Computed values

InGaAl8N10 [P4/m] / DFT-LDA / ΔH_mix relative to GaAl4N5 (I4/m) and InAl4N5 (I4/m): 10.98 meV per atom